DFT results

According to PW91, NaAg3Cl4 (Pm-3m, cubic) (remark: doubtful: it includes the strain energy of another functional's geometry) has an enthalpy of mixing ΔH_mix from the Fm-3m end members AgCl and NaCl of -4.536 meV/atom.